[r²SCAN+rVV10] free-standing (001) slab of polar orthorhombic (Pca21) HfO2 with 6 cation layers, polar axis c, at -3% biaxial strain, bare, faces named by its polarization as cut (remark: not checked against measurements): longitudinal in-plane stress along the cell's 4.86 Å side in an equally strained bulk crystal (tension taken as positive) = -16.14 GPa, in-plane normal stress of the equally strained bulk transverse to the 4.86 Å lattice vector (positive in tension) = -17.71 GPa, magnitude of the in-plane shear stress along the 4.86 Å cell edge in the bulk crystal at the same strain = 0.03 GPa